First-principles data

* SrPt3Al2 (space group No. 191), r2SCAN-relaxed structure: LAK + Boltzmann transport with a constant relaxation time (remark: the same calculation in r2SCAN missed its lab check on Hall coefficients for a constant mean free path; so anisotropic that a polycrystal's value can lie far from the mean) ordinary Hall coefficient R_0 at 295 K in a weak field parallel to a (negative for electron-like carriers) 1.35 ×10⁻¹⁰ m³/C, R_H (ordinary, B → 0, B ∥ c, T = 295 K, negative if electron-like) -4.32 ×10⁻¹⁰ m³/C, directionally averaged low-field Hall coefficient R_0 at T = 295 K -0.543 ×10⁻¹⁰ m³/C
* GaN (space group No. 186), wurtzite-type, uniaxial tensile stress ∥ [0001] added to a fixed isotropic tension of 2 GPa, cell otherwise relaxed, stress and strain taken from the prestressed state: r2SCAN enthalpy change ΔH at a tensile strain of 1% 1.2 meV/atom, enthalpy change ΔH at a tensile strain of 2.5% 7.9 meV/atom, enthalpy change ΔH at a tensile strain of 5% 30.7 meV/atom, enthalpy change ΔH at a tensile strain of 7.5% 67.1 meV/atom, enthalpy change ΔH at a tensile strain of 10% 114.3 meV/atom, enthalpy change ΔH at a tensile strain of 12.5% 168.5 meV/atom
* P42/nmc-phase Hf0.5Zr0.5O2 with 12.5% Gd and 6.25% Ti cation substitution, compensated by vacancies on 3.12% of the O sites, relaxed lattice parameters and positions (zero stress), one Hf13Zr13Gd4Ti2O62 SQS, no configurational averaging: LDA (remark: not checked against measurements; the tetragonal cell is distorted, and is tetragonal only on average; 4f levels left out) calculated band gap E_g (counting any defect levels) 3.39 eV
* Pca2₁ ZrO2, (001) thin film, -2% biaxial misfit strain, collective polarization reversal with O²⁻ moving across the cation layers, via space group Pbcm: HSE06 on r2SCAN+rVV10 geometries calculated band gap E_g (at the transition state) 5.43 eV
* the reaction SiClOC(CH3)(CHC(CH3)(O))* → SiOC(CH3)(CHC(CH3)(O))* + Cl* on Si-terminated MnP-type RhSi(011) (axes b < a < c): harmonic transition-state theory on r2SCAN+rVV10//rev-vdW-DF2 (remark: the same calculation in rev-vdW-DF2 missed its lab check on barriers) log10 of the forward rate coefficient in s⁻¹ at 200 °C 7.1, log10 of the forward rate coefficient in s⁻¹ at 300 °C 8.1, log10 of the forward rate coefficient in s⁻¹ at 400 °C 8.8, log10 of the reverse rate constant in s⁻¹ at 300 °C, per site at unit coverages 12.0
* Al (space group Fm-3m), S on Al's site at the top of the slip by 1/6[11-2] on (111): r2SCAN (remark: not checked against measurements; a lower structure may be missing) ΔE_seg (site adjacent to the fault plane, nearest position, negative = segregation favored) -0.335 eV, change in fault energy per 1% of sites, estimated for a dilute random solid solution -22.0 mJ/m²
* Al2O3 in non-crystalline form, reaction Al-O + NH3 → Al-NH2 + H-O of one molecule with one Al-O bond, for cleavage of one 1.83 Å bond selected for a low transition-state energy, where the attacked Al has 5 O neighbors and the departing O has 3 Al neighbors, with angles of 118° and 148° to the bond at that O: r2SCAN+rVV10 (remark: this method missed its lab check on reaction energies; a learned potential made the glass; other bonds change too; the search is unsure in glasses with a metal; includes a lasting rearrangement of the glass) Gibbs free energy of reaction at 25 °C with each gas at 1 bar 0.68 eV, Gibbs free energy of reaction at 400 °C with each gas at 1 bar 1.33 eV, Gibbs free energy of reaction at 900 °C with each gas at 1 bar 2.15 eV
* amorphous Ga-Zn oxide (Ga:Zn = 1:1), O atom (bonded to 2 Ga and 2 Zn at 1.85 to 2.11 Å), defect-free, quenched sample 2: HSE06 on r2SCAN geometries (remark: such values missed their lab check; a learned potential made the glass) ¹⁷O NMR quadrupolar coupling parameter C_Q 1.99 MHz
* gas-phase dissociative ionization e⁻ + Se(SiMe3)F → Se(SiMe3)⁺ + F + 2 e⁻: PBE0-D3(BJ)//ωB97X-D3(BJ) (remark: not checked against measurements) 0 K thermochemical limit for the reaction 11.61 eV
* Al(C2H5)2(EtCp) adsorbed on Al/Ir-terminated IrAl(110): detailed balance with unit sticking on rev-vdW-DF2 (remark: this method missed its lab check on binding energies) log10 of the rate constant for desorption in s⁻¹ at 200 °C -13.7, log10 of the rate constant for desorption in s⁻¹ at 300 °C -7.5, log10 of the rate constant for desorption in s⁻¹ at 400 °C -3.2
* In-doped wurtzite AlN with In on 8.33% of cation sites, (0001) film, ε_xx = ε_yy = -3%, single SQS cell (Al44In4N48), single ferroelectric domain: r2SCAN (remark: not checked against measurements) piezoelectric coefficient e33 0.93 C m⁻², piezoelectric coefficient e31 -0.75 C m⁻², piezoelectric coefficient e15 -0.53 C m⁻², effective e31 of a clamped film -0.98 C m⁻²
* amorphous In-Ga-Zn-O (In:Ga:Zn = 2:3:1), Ga atom (bonded to 5 O; 3.81 Å from the defect) at interstitial H (charge +1; as a hydroxyl; nearest metals Ga at 2.4 Å, Ga at 2.7 Å, In at 2.7 Å, Zn at 2.8 Å and Ga at 2.9 Å): r2SCAN (remark: such values missed their lab check; a learned potential made the glass) ⁷¹Ga quadrupole coupling C_Q (eQV_zz/h) -8.7 MHz, η (EFG) 0.67
* threefold-coordinated Si atom with one dangling bond and three N neighbours, near the interface between Si3N4 and the polar faces of GaN, 5.1 Å into the amorphous Si3N4 from interface 2, the N face, (000-1), of GaN against Si3N4, total charge 0, reaction: among the atoms of Si-H + NH3, a step that breaks Si-H, Si-H and N-H and forms Si-H, Si-H and H-N: HSE06 (remark: one path at one site in one model; a more direct path may be much lower; not checked against measurements) transition-state energy relative to the isolated neutral passivated site and gas-phase NH3 2.58 eV
* gas-phase dissociation SnHMe2⁺ → SnHMe⁺ (rearranged) + CH3: ωB97M-V//ωB97X-D3(BJ) (remark: not checked against measurements) reaction energy for dissociation at 0 K 2.20 eV
* 2H-AlN, O-C pair (O_N–C_N), most stable configuration of each charge state: DD-r2SCAN (remark: not checked against measurements) Ω_rel for q = +1 with E_F at the valence-band maximum 2.9 Å³, relaxation volume ΔV_rel of the +1 charge state, Fermi energy at the conduction band edge 9.9 Å³, slope of defect formation energy vs. (001) biaxial tensile strain, charge state +1, Fermi level at VBM -19 meV/%, lowest slope of formation energy vs. tensile strain among defect orientations, uniaxial stress along [100], charge +1, Fermi level at the valence band maximum -13 meV/%, maximum strain derivative of the defect formation energy over orientations, uniaxial tension along [100], charge state +1, Fermi level at the VBM 0 meV/%
* amorphous indium-zinc oxide (1:2 In:Zn), In atom (neighbours O at 2.18, 2.21, 2.24 and 2.36 Å; H at 2.04 Å; nearest metal Zn at 2.98 Å; 2.04 Å from the defect) with the most spin in its sphere at an O vacancy holding one H (charge 0; as H on metal; the missing O was bonded to 1 In and 2 Zn; nearest metals Zn at 1.8 Å, Zn at 2.0 Å, In at 2.1 Å, In at 3.2 Å and Zn at 3.3 Å): HSE06 on r2SCAN geometries (remark: not checked against measurements; a learned potential made the glass; it may ionize in a larger cell; this method's Ga and In couplings were 30 to 70% too small in two measured radicals; the isotropic part lacks core polarization; this form is never the stable one in HSE06) isotropic part of the ¹¹⁵In hyperfine tensor 2635 MHz, ¹¹⁵In hyperfine coupling tensor principal component (smallest in magnitude) 2584 MHz, second-strongest principal hyperfine coupling to the indium-115 nucleus 2589 MHz, A_max(¹¹⁵In) (hyperfine principal value of largest magnitude) 2732 MHz